Relaxed structures from a DFT study of these cases:
- a 2-atom Re cluster on a free monolayer of MoS2, with one top S in 16 missing
- a single Re adatom on a free monolayer of MoS2, with one top S in 16 missing
- a 3-atom Re cluster on a free monolayer of MoS2, with one top S in 16 missing
- a 4-atom Re cluster on a free monolayer of MoS2, with one top S in 16 missing
- a 5-atom Re cluster on a free monolayer of MoS2, with one top S in 16 missing
- a 6-atom Re cluster on a free monolayer of MoS2, with one top S in 16 missing

They can include metastable forms and reference structures, such as a clean host or a free molecule. Learned potentials proposed many of the starting structures, and made any amorphous part.

A slab (Mo16Re5S31, net moment 1 μB), relaxed in r2SCAN+rVV10 with the first atom held:
52
Lattice="12.6927 0 0 -6.3464 10.9922 0 0 0 21.7" pbc="T T F"
S 1.587 0.916 2.052
S 7.948 0.988 1.942
S 0.026 3.707 1.945
S 3.181 3.702 1.936
S 6.352 3.716 1.906
S 9.566 3.695 1.915
S -1.54 6.478 1.923
S 1.587 6.485 1.932
S 4.692 6.462 1.861
S 8.03 6.463 1.872
S 4.773 0.982 1.956
S 11.139 0.964 1.995
S 0.006 9.245 1.959
S -3.207 9.28 2.039
S 3.207 9.264 1.974
S 6.358 9.26 2.008
Mo 6.346 7.32 3.348
Mo 7.97 4.618 3.436
Mo 0.008 1.91 3.545
Mo 3.221 1.903 3.527
Mo 6.363 1.911 3.503
Mo 9.519 1.887 3.504
Mo -1.565 4.645 3.485
Mo 1.603 4.651 3.494
Mo 4.779 4.656 3.459
Mo -3.107 7.384 3.479
Mo 0.017 7.396 3.5
Mo 3.167 7.411 3.483
Mo 4.795 10.15 3.546
Mo -1.551 10.176 3.536
Mo 1.594 10.17 3.506
Mo -4.835 10.115 3.66
S 9.524 3.739 5.032
S 3.218 3.771 5.043
S 6.374 3.762 5.022
S 1.599 6.478 5.046
S 4.764 6.542 5.006
S 7.961 6.465 4.973
S 4.805 1.011 5.088
S 7.94 0.995 5.073
S 0.011 3.774 5.06
S -1.556 6.467 5.053
S -3.115 9.195 5.085
S 0.032 9.228 5.074
S 3.177 9.238 5.115
S 11.126 1.024 5.167
S 1.623 1.175 5.192
Re 6.278 8.403 5.702
Re 4.959 10.207 6.536
Re -5.348 10.475 6.552
Re 7.693 7.235 7.117
Re -3.679 9.102 7.391

A slab (Mo16Re5S31, net moment 1 μB), relaxed in r2SCAN+rVV10 with the first atom held:
52
Lattice="12.6927 0 0 -6.3464 10.9922 0 0 0 21.7" pbc="T T F"
S 1.587 0.916 2.052
S 4.769 0.907 2.044
S 11.113 0.979 1.981
S 6.346 3.638 2.044
S -0.021 3.685 2.049
S 3.155 3.659 2.037
S 1.545 6.397 2.049
S 3.109 9.1 1.981
S 6.351 9.142 2.042
S 7.938 0.898 2.066
S 9.512 3.652 2.066
S -1.595 6.402 2.056
S 4.747 6.388 2.052
S 7.899 6.418 2.097
S -3.209 9.164 2.097
S -0.006 9.15 2.066
Mo 4.718 10.085 3.45
Mo 0.002 1.844 3.588
Mo 3.189 1.836 3.597
Mo 6.344 1.818 3.62
Mo 9.532 1.807 3.613
Mo 4.751 4.542 3.597
Mo -1.601 4.581 3.628
Mo 1.572 4.573 3.607
Mo 7.906 4.55 3.615
Mo -3.143 7.296 3.599
Mo -0.021 7.318 3.628
Mo 3.151 7.297 3.588
Mo 6.261 7.351 3.628
Mo -4.835 10.116 3.628
Mo -1.587 10.092 3.615
Mo 1.601 10.055 3.613
S 11.18 0.821 5.137
S 3.28 9.121 5.137
S 4.754 0.915 5.176
S 7.944 0.894 5.163
S 1.592 0.994 5.186
S 6.332 3.646 5.176
S 9.506 3.634 5.17
S -0.012 3.662 5.162
S 3.165 3.654 5.157
S 4.681 6.346 5.186
S -1.595 6.402 5.229
S 1.569 6.401 5.162
S 7.917 6.396 5.175
S -3.18 9.159 5.175
S 0.006 9.164 5.17
Re 5.892 9.407 5.661
Re 6.312 7.258 6.605
Re -4.73 10.119 6.605
Re -3.929 7.749 6.992
Re 7.086 8.718 8.308

A slab (Mo16Re5S31, net moment 1 μB), relaxed in r2SCAN+rVV10 with the first atom held:
52
Lattice="12.6927 0 0 -6.3464 10.9922 0 0 0 21.7" pbc="T T F"
S 1.587 0.916 2.052
S -0.137 3.724 2.183
S -3.179 9.016 2.195
S 4.731 0.85 2.308
S 10.97 0.811 2.259
S 3.098 3.63 2.288
S -1.696 6.368 2.318
S 1.489 6.359 2.323
S -0.064 9.112 2.349
S 6.197 9.091 2.259
S 7.887 0.846 2.4
S 6.271 3.576 2.357
S 9.389 3.566 2.359
S 7.809 6.329 2.37
S 4.674 6.364 2.367
S 3.095 9.1 2.419
Mo -0.055 1.796 3.556
Mo -4.81 10.063 3.567
Mo 3.087 1.75 3.785
Mo -1.722 4.526 3.845
Mo 1.466 4.493 3.836
Mo 9.525 1.749 3.933
Mo 6.272 1.757 3.926
Mo 4.68 4.491 3.883
Mo 7.811 4.494 3.93
Mo 3.062 7.218 3.918
Mo -3.295 7.267 3.876
Mo -0.105 7.264 3.888
Mo 6.27 7.329 3.9
Mo -1.705 10.009 3.857
Mo 1.479 10.025 3.949
Mo 4.784 10.087 3.932
S 1.29 0.82 5.304
S -0.191 3.452 5.325
S 4.613 0.839 5.416
S 3.048 3.547 5.382
S -1.702 6.347 5.417
S 1.443 6.279 5.435
S 3.059 9.025 5.449
S -3.45 9.135 5.351
S 7.902 0.859 5.491
S 6.234 3.581 5.483
S 9.46 3.579 5.468
S 4.656 6.324 5.46
S 7.798 6.388 5.515
S -0.156 9.094 5.454
Re 6.669 9.597 5.775
Re 11.632 1.006 5.865
Re 6.123 7.574 6.89
Re 4.525 9.873 7
S 10.887 0.916 8.05
Re 6.172 9.125 8.484

A slab (Mo16Re5S31, net moment 1 μB), relaxed in PBEsol with the first atom held:
52
Lattice="12.6927 0 0 -6.3464 10.9922 0 0 0 21.7" pbc="T T F"
S 1.587 0.916 2.052
S 7.951 0.989 1.939
S 0.026 3.713 1.942
S 3.18 3.702 1.929
S 6.355 3.714 1.897
S 9.576 3.693 1.91
S -1.545 6.485 1.93
S 1.585 6.492 1.931
S 4.681 6.455 1.851
S 8.043 6.464 1.872
S 4.773 0.982 1.953
S 11.145 0.965 2
S 0.006 9.248 1.959
S -3.211 9.289 2.045
S 3.217 9.276 1.982
S 6.355 9.274 2.021
Mo 6.34 7.305 3.322
Mo 7.974 4.616 3.416
Mo 4.779 4.654 3.442
Mo 0.013 1.919 3.539
Mo 3.221 1.908 3.516
Mo 6.365 1.913 3.489
Mo 9.521 1.89 3.496
Mo -1.565 4.647 3.477
Mo 1.605 4.656 3.481
Mo -3.113 7.396 3.481
Mo 0.017 7.402 3.493
Mo 3.169 7.411 3.473
Mo -1.55 10.178 3.529
Mo 1.592 10.174 3.499
Mo 4.795 10.163 3.561
Mo -4.829 10.126 3.658
S 9.521 3.743 5.013
S 0.016 3.785 5.043
S 3.221 3.776 5.021
S 6.378 3.764 4.997
S -1.556 6.472 5.039
S 1.601 6.481 5.029
S 4.761 6.53 4.985
S 7.952 6.456 4.973
S 4.808 1.018 5.068
S 7.939 0.999 5.055
S -3.117 9.205 5.076
S 0.033 9.232 5.06
S 3.172 9.239 5.102
S 11.13 1.051 5.155
S 1.63 1.223 5.19
Re 6.253 8.411 5.634
Re 4.958 10.215 6.482
Re -5.336 10.482 6.484
Re 7.664 7.304 7.075
Re -3.665 9.142 7.348

A slab (Mo16Re5S31, net moment 1 μB), relaxed in rev-vdW-DF2 with the first atom held:
52
Lattice="12.6927 0 0 -6.3464 10.9922 0 0 0 21.7" pbc="T T F"
S 1.587 0.916 2.052
S 4.771 0.982 1.947
S 7.949 0.99 1.931
S 0.026 3.711 1.938
S 3.181 3.704 1.927
S 6.355 3.716 1.893
S 9.571 3.695 1.905
S -1.549 6.485 1.925
S 1.588 6.49 1.927
S 4.698 6.465 1.857
S 8.031 6.47 1.873
S 11.141 0.962 1.996
S 0.005 9.246 1.95
S -3.214 9.284 2.04
S 3.219 9.272 1.978
S 6.354 9.271 2.022
Mo 7.97 4.618 3.434
Mo 6.347 7.322 3.362
Mo 3.222 1.907 3.531
Mo 6.364 1.913 3.503
Mo 9.517 1.89 3.508
Mo -1.566 4.646 3.49
Mo 1.605 4.655 3.498
Mo 4.783 4.656 3.46
Mo -3.116 7.393 3.498
Mo 0.017 7.401 3.506
Mo 3.172 7.41 3.49
Mo -1.55 10.176 3.54
Mo 1.591 10.174 3.509
Mo 0.008 1.916 3.553
Mo 4.796 10.16 3.581
Mo -4.832 10.121 3.682
S 9.52 3.742 5.047
S 6.376 3.762 5.035
S 4.76 6.531 5.029
S 7.957 6.452 5.014
S 4.807 1.014 5.103
S 7.937 0.998 5.088
S 0.013 3.782 5.077
S 3.222 3.777 5.058
S -1.554 6.469 5.073
S 1.601 6.481 5.065
S -3.107 9.201 5.11
S 0.033 9.231 5.091
S 3.163 9.238 5.136
S 11.122 1.055 5.193
S 1.626 1.2 5.212
Re 6.266 8.423 5.712
Re 4.953 10.228 6.562
Re -5.336 10.498 6.588
Re 7.679 7.282 7.149
Re -3.654 9.138 7.433

A slab (Mo16Re5S31, net moment 1 μB), relaxed in PBEsol with the first atom held:
52
Lattice="12.6927 0 0 -6.3464 10.9922 0 0 0 21.7" pbc="T T F"
S 1.587 0.916 2.052
S 4.767 0.908 2.047
S 11.11 0.989 1.977
S 6.34 3.634 2.047
S 3.15 3.658 2.042
S 3.096 9.092 1.977
S 6.354 9.137 2.042
S 7.935 0.896 2.07
S 9.512 3.649 2.068
S -0.026 3.688 2.051
S -1.597 6.399 2.058
S 1.537 6.395 2.051
S 4.742 6.384 2.051
S 7.89 6.418 2.096
S -0.006 9.146 2.068
S -3.216 9.167 2.096
Mo 4.71 10.086 3.425
Mo 0.001 1.845 3.58
Mo 3.184 1.835 3.594
Mo 6.341 1.817 3.615
Mo 9.533 1.806 3.608
Mo 4.747 4.542 3.593
Mo 7.905 4.546 3.606
Mo -1.605 4.581 3.625
Mo 1.568 4.572 3.603
Mo -3.148 7.295 3.589
Mo -0.026 7.316 3.625
Mo 3.146 7.293 3.58
Mo 6.254 7.345 3.619
Mo -4.836 10.12 3.62
Mo -1.587 10.089 3.607
Mo 1.6 10.05 3.608
S 11.184 0.809 5.112
S 7.942 0.892 5.149
S -0.015 3.661 5.149
S 3.162 3.652 5.145
S 1.566 6.399 5.149
S 7.914 6.395 5.145
S 3.288 9.119 5.112
S -3.184 9.157 5.146
S 4.75 0.911 5.162
S 1.586 0.997 5.179
S 6.329 3.647 5.161
S 9.503 3.632 5.156
S 4.673 6.345 5.178
S -1.604 6.404 5.218
S 0.003 9.163 5.156
Re 5.875 9.413 5.633
Re 6.311 7.263 6.566
Re -4.738 10.111 6.566
Re -3.931 7.747 6.962
Re 7.085 8.714 8.28

A slab (Mo16Re5S31, net moment 1 μB), relaxed in rev-vdW-DF2 with the first atom held:
52
Lattice="12.6927 0 0 -6.3464 10.9922 0 0 0 21.7" pbc="T T F"
S 1.587 0.916 2.052
S 4.765 0.913 2.044
S 11.109 0.989 1.971
S 6.342 3.646 2.044
S -0.021 3.691 2.04
S 3.156 3.664 2.037
S -1.597 6.408 2.039
S 1.544 6.402 2.04
S 3.103 9.107 1.97
S 6.351 9.147 2.045
S 7.932 0.907 2.06
S 9.506 3.662 2.058
S 4.75 6.397 2.05
S 7.886 6.429 2.093
S -3.22 9.177 2.093
S -0.013 9.158 2.058
Mo 4.708 10.096 3.448
Mo 3.185 1.84 3.61
Mo 6.34 1.825 3.629
Mo 9.529 1.817 3.615
Mo 0 1.852 3.591
Mo -1.603 4.588 3.627
Mo 1.57 4.579 3.612
Mo 4.75 4.552 3.609
Mo 7.907 4.56 3.624
Mo -3.147 7.303 3.596
Mo -0.024 7.323 3.628
Mo 3.147 7.303 3.591
Mo 6.258 7.356 3.644
Mo -4.836 10.123 3.644
Mo -1.591 10.094 3.625
Mo 1.596 10.06 3.615
S 11.174 0.833 5.149
S 3.27 9.128 5.149
S 4.752 0.918 5.198
S 7.942 0.901 5.179
S 1.585 1.011 5.216
S 9.508 3.642 5.186
S -0.017 3.67 5.177
S 3.162 3.661 5.178
S 6.332 3.655 5.198
S -1.597 6.407 5.232
S 1.564 6.408 5.177
S 4.667 6.351 5.215
S 7.929 6.41 5.196
S -3.181 9.149 5.197
S 0.004 9.166 5.186
Re 5.876 9.422 5.676
Re 6.298 7.274 6.633
Re -4.745 10.13 6.634
Re -3.951 7.767 7.107
Re 7.043 8.748 8.368

A slab (Mo16Re6S31, net moment 2 μB), relaxed in r2SCAN+rVV10 with the first atom held:
53
Lattice="12.6927 0 0 -6.3464 10.9922 0 0 0 21.7" pbc="T T F"
S 1.587 0.916 2.052
S 4.755 0.938 2.004
S 7.927 0.947 1.991
S 11.126 0.973 1.999
S -0.003 3.691 2.015
S 3.149 3.667 2.005
S 6.35 3.68 1.991
S 9.524 3.692 1.998
S -1.587 6.434 2.015
S 1.564 6.424 2.013
S 4.696 6.402 1.962
S 7.971 6.439 2
S 3.11 9.147 1.961
S -0.031 9.175 2.006
S 6.362 9.194 2.002
S -3.195 9.198 2.052
Mo 9.508 1.871 3.549
Mo 4.745 4.574 3.539
Mo 7.939 4.588 3.55
Mo 3.155 7.343 3.547
Mo 6.283 7.328 3.465
Mo 1.553 10.104 3.539
Mo 4.707 10.059 3.464
Mo 0.018 1.878 3.577
Mo 3.189 1.853 3.576
Mo 6.345 1.856 3.556
Mo -1.593 4.602 3.575
Mo 1.575 4.599 3.575
Mo -0.01 7.347 3.576
Mo -3.146 7.358 3.578
Mo -4.796 10.081 3.62
Mo -1.582 10.117 3.577
S 7.93 0.943 5.102
S 11.127 0.893 5.068
S 4.779 0.952 5.13
S -0.008 3.696 5.139
S 3.179 3.691 5.123
S 6.346 3.685 5.102
S 9.509 3.683 5.124
S -1.583 6.426 5.14
S 1.588 6.437 5.125
S 4.775 6.406 5.126
S 7.903 6.479 5.07
S 0.005 9.189 5.124
S 3.154 9.214 5.127
S 1.613 0.973 5.163
S -3.133 9.193 5.164
Re 5.941 8.954 5.596
Re -4.939 10.002 6.691
Re 11.964 0.02 7.073
Re 7.561 7.643 7.069
Re 5.273 7.204 7.274
Re 4.094 9.249 7.276

A slab (Mo16Re6S31), relaxed in r2SCAN+rVV10 with the first atom held:
53
Lattice="12.6927 0 0 -6.3464 10.9922 0 0 0 21.7" pbc="T T F"
S 1.587 0.916 2.052
S 4.768 0.905 2.051
S 7.93 0.905 2.051
S 11.111 0.916 2.052
S 0.003 3.649 2.057
S 3.179 3.648 2.058
S 6.349 3.643 2.051
S 9.519 3.648 2.058
S -1.585 6.399 2.057
S 1.59 6.399 2.057
S 4.749 6.393 2.052
S 7.949 6.393 2.052
S -3.159 9.137 2.052
S 3.164 9.137 2.052
S 0.003 9.15 2.058
S 6.349 9.146 2.159
Mo 0.003 1.809 3.609
Mo 3.195 1.811 3.613
Mo 6.349 1.818 3.624
Mo 9.503 1.811 3.613
Mo -1.587 4.564 3.612
Mo 1.592 4.564 3.612
Mo 4.778 4.553 3.613
Mo 7.92 4.553 3.613
Mo -3.179 7.319 3.609
Mo 0.003 7.317 3.612
Mo 3.184 7.319 3.609
Mo 6.349 7.26 3.601
Mo -4.71 10.089 3.601
Mo -1.58 10.082 3.614
Mo 1.586 10.082 3.614
Mo 4.715 10.089 3.602
S 1.594 0.904 5.184
S 4.766 0.904 5.18
S 7.932 0.904 5.18
S 11.104 0.904 5.184
S 3.184 3.646 5.162
S 6.349 3.646 5.18
S 9.515 3.646 5.162
S 0.003 3.652 5.159
S -1.582 6.397 5.159
S 1.587 6.397 5.159
S 4.763 6.393 5.184
S 7.935 6.393 5.184
S -3.166 9.149 5.184
S 3.171 9.149 5.184
S 0.003 9.155 5.162
Re 6.349 7.677 6.464
Re -5.071 9.881 6.464
Re 5.077 9.881 6.464
Re 5.149 8.453 8.44
Re 7.549 8.453 8.441
Re 6.349 10.533 8.44

A slab (Mo16Re6S31, net moment 2 μB), relaxed in PBEsol with the first atom held:
53
Lattice="12.6927 0 0 -6.3464 10.9922 0 0 0 21.7" pbc="T T F"
S 1.587 0.916 2.052
S 4.752 0.94 2.001
S 7.925 0.951 1.987
S 11.127 0.98 1.997
S -0.003 3.695 2.012
S 3.146 3.67 2.004
S 6.347 3.683 1.987
S 9.525 3.696 1.992
S -1.586 6.438 2.012
S 1.566 6.429 2.014
S 4.689 6.405 1.96
S 7.974 6.442 1.997
S 3.106 9.147 1.96
S -0.034 9.177 2.004
S 6.367 9.201 2.005
S -3.198 9.204 2.052
Mo 6.284 7.325 3.449
Mo 4.701 10.068 3.449
Mo 6.342 1.859 3.543
Mo 9.507 1.876 3.537
Mo 4.744 4.577 3.528
Mo 7.939 4.591 3.537
Mo 3.156 7.347 3.543
Mo 1.551 10.107 3.528
Mo 0.017 1.884 3.568
Mo 3.187 1.856 3.568
Mo -1.594 4.605 3.563
Mo 1.575 4.604 3.566
Mo -3.145 7.361 3.569
Mo -0.011 7.35 3.567
Mo -4.792 10.087 3.619
Mo -1.584 10.12 3.568
S 11.124 0.899 5.047
S 7.902 6.479 5.047
S 7.927 0.947 5.081
S 1.611 0.98 5.148
S 4.778 0.956 5.113
S -0.01 3.703 5.121
S 3.179 3.695 5.105
S 6.345 3.687 5.081
S 9.507 3.686 5.103
S -1.583 6.428 5.121
S 1.587 6.442 5.11
S 4.777 6.407 5.114
S -3.131 9.193 5.148
S 0.005 9.193 5.105
S 3.152 9.221 5.114
Re 5.939 8.955 5.562
Re -4.937 10.005 6.651
Re 11.967 0.027 7.029
Re 7.568 7.647 7.027
Re 5.282 7.213 7.245
Re 4.102 9.256 7.245

A slab (Mo16Re6S31, net moment 2 μB), relaxed in rev-vdW-DF2 with the first atom held:
53
Lattice="12.6927 0 0 -6.3464 10.9922 0 0 0 21.7" pbc="T T F"
S 1.587 0.916 2.052
S 4.752 0.942 1.996
S 7.929 0.951 1.984
S 11.125 0.975 1.998
S -0.001 3.695 2.009
S 3.151 3.675 2.001
S 6.348 3.689 1.984
S 9.524 3.698 1.99
S -1.587 6.442 2.009
S 1.569 6.433 2.012
S 4.702 6.411 1.963
S 7.967 6.446 1.999
S -0.029 9.182 2.001
S 3.116 9.157 1.963
S 6.362 9.2 2.015
S -3.199 9.206 2.052
Mo 4.747 4.58 3.548
Mo 6.287 7.333 3.486
Mo 1.553 10.111 3.548
Mo 4.708 10.069 3.486
Mo 0.017 1.884 3.585
Mo 3.19 1.858 3.583
Mo 6.344 1.861 3.557
Mo 9.507 1.877 3.555
Mo -1.593 4.607 3.578
Mo 1.577 4.605 3.582
Mo 7.939 4.593 3.555
Mo -3.146 7.363 3.587
Mo -0.01 7.354 3.582
Mo 3.161 7.352 3.56
Mo -4.794 10.087 3.644
Mo -1.582 10.124 3.584
S 11.124 0.911 5.093
S 4.781 0.96 5.149
S 7.926 0.953 5.12
S 3.178 3.697 5.142
S 6.348 3.686 5.12
S 9.51 3.689 5.141
S 1.588 6.444 5.145
S 7.91 6.476 5.094
S 0.004 9.194 5.143
S 1.615 0.987 5.183
S -0.009 3.705 5.158
S -1.581 6.43 5.159
S 4.77 6.405 5.157
S -3.125 9.195 5.184
S 3.145 9.219 5.157
Re 5.942 8.959 5.623
Re -4.932 10.01 6.735
Re 11.96 0.04 7.111
Re 7.573 7.638 7.11
Re 5.274 7.202 7.319
Re 4.088 9.258 7.32

A slab (Mo16Re6S31), relaxed in PBEsol with the first atom held:
53
Lattice="12.6927 0 0 -6.3464 10.9922 0 0 0 21.7" pbc="T T F"
S 1.587 0.916 2.052
S 4.768 0.905 2.053
S 7.928 0.905 2.053
S 11.108 0.917 2.052
S 0.002 3.65 2.056
S 3.178 3.647 2.059
S 6.348 3.642 2.053
S 9.518 3.647 2.059
S -1.584 6.397 2.056
S 1.587 6.397 2.056
S 4.748 6.39 2.052
S 7.948 6.39 2.052
S -3.159 9.137 2.052
S 0.002 9.15 2.059
S 3.162 9.138 2.051
S 6.348 9.145 2.154
Mo 0.001 1.811 3.601
Mo 3.192 1.81 3.607
Mo 6.348 1.817 3.618
Mo 9.503 1.811 3.607
Mo -1.587 4.564 3.605
Mo 1.59 4.564 3.604
Mo 4.776 4.553 3.607
Mo 7.92 4.553 3.607
Mo -3.177 7.316 3.6
Mo 0.002 7.316 3.605
Mo 3.18 7.316 3.6
Mo 6.348 7.258 3.59
Mo -4.71 10.089 3.591
Mo -1.582 10.081 3.607
Mo 1.585 10.081 3.607
Mo 4.713 10.089 3.59
S 3.183 3.645 5.146
S 9.513 3.645 5.146
S 0.002 3.653 5.142
S -1.583 6.396 5.142
S 1.586 6.396 5.142
S 0.001 9.156 5.146
S 1.589 0.903 5.167
S 4.764 0.903 5.165
S 7.932 0.903 5.165
S 11.106 0.904 5.167
S 6.348 3.646 5.165
S 4.759 6.395 5.166
S 7.937 6.395 5.166
S -3.169 9.145 5.167
S 3.172 9.145 5.167
Re 6.348 7.673 6.429
Re -5.069 9.881 6.429
Re 5.073 9.882 6.428
Re 5.147 8.452 8.405
Re 7.548 8.452 8.406
Re 6.348 10.531 8.406

A slab (Mo16Re6S31), relaxed in rev-vdW-DF2 with the first atom held:
53
Lattice="12.6927 0 0 -6.3464 10.9922 0 0 0 21.7" pbc="T T F"
S 1.587 0.916 2.052
S 4.768 0.911 2.048
S 7.93 0.912 2.048
S 6.349 3.651 2.048
S 11.112 0.919 2.052
S 0.003 3.652 2.051
S 3.181 3.654 2.054
S 9.517 3.655 2.054
S -1.589 6.408 2.052
S 1.593 6.408 2.052
S 4.751 6.403 2.053
S 7.946 6.404 2.053
S -3.163 9.144 2.053
S 3.168 9.144 2.053
S 0.002 9.158 2.054
S 6.349 9.153 2.154
Mo 0.003 1.815 3.618
Mo 3.195 1.817 3.621
Mo 6.349 1.825 3.632
Mo 9.503 1.817 3.622
Mo -1.586 4.571 3.616
Mo 1.592 4.571 3.616
Mo 4.778 4.56 3.622
Mo 7.919 4.56 3.622
Mo -3.178 7.325 3.622
Mo 0.002 7.324 3.617
Mo 3.183 7.325 3.621
Mo 6.348 7.273 3.618
Mo -4.715 10.092 3.618
Mo -1.581 10.089 3.622
Mo 1.586 10.089 3.622
Mo 4.72 10.094 3.617
S 1.595 0.918 5.206
S 4.766 0.911 5.201
S 7.932 0.911 5.201
S 11.104 0.919 5.205
S 0.003 3.663 5.177
S 3.182 3.652 5.18
S 6.349 3.653 5.201
S 9.516 3.653 5.18
S -1.577 6.4 5.179
S 1.583 6.401 5.178
S 4.757 6.396 5.206
S 7.94 6.396 5.206
S -3.16 9.153 5.207
S 0.003 9.16 5.181
S 3.165 9.154 5.206
Re 6.348 7.675 6.499
Re -5.063 9.893 6.499
Re 5.068 9.893 6.499
Re 5.138 8.455 8.486
Re 7.558 8.455 8.487
Re 6.349 10.55 8.487
